Calculated properties

thallium mercury telluride Tl₄HgTe₃ [Iba2]
functional: r²SCAN+rVV10
compression modulus: 25 GPa

Na₂VIO₇ [P1̄]
functional: r²SCAN+U
compression modulus: 43 GPa

gadolinium iridium tin silicide Gd₂Ir₅SnSi₂ [P4/mbm]
functional: r2SCAN meta-GGA
compression modulus: 188 GPa

manganese rhodium silicide MnRhSi [Pnma]
functional: r2SCAN meta-GGA
compression modulus: 156 GPa